Calculated properties

According to r²SCAN+rVV10, the reaction O-Ta(NMe2)4* + NH2 → O-Ta(NMe2)3(NMeCH2)* + NH3 (hydrogen abstraction by a radical; following O-H* + Ta(NMe2)5 → O-Ta(NMe2)4* + HNMe2; the grafted Ta is bonded to one O of the surface) on hydroxylated α-cristobalite SiO2(101) (single silanols, 4.9 OH/nm²) (1.63 nm² cell) has a N-H distance at the transition state (a bond that the reaction forms) of 1.60 Å and a C-H distance at the transition state (a bond that the reaction breaks) of 1.18 Å.
According to r²SCAN+rVV10, the reaction NH2(g) + H* → NH3(g) (abstraction by a radical) at a surface C atom on hydrogen-terminated diamond (001) (2×1) surface (1.01 nm² cell) has a N-H distance at the transition state (a bond that the reaction forms) of 1.34 Å, a C-H distance at the transition state (a bond that the reaction breaks) of 1.28 Å and a lower bound on the transition state's imaginary frequency of 1266 cm-1.